Simulation summary

crystal	symmetry	system	method	calculated smallest direct gap [eV]
ordered Ge0.5Sn0.5O2	#65	with the lattice vectors of GeTiO4	GW (G₀W₀@PBEsol)	3.610
Cs2HgS2O6	#166	-	BLYP	1.926
GaIn2PAs2	#156	-	HSEsol	0.691
hafnium carbide (HfC)	#186	initial symmetry P63mc, configuration 2	HSE06@PBE	1.421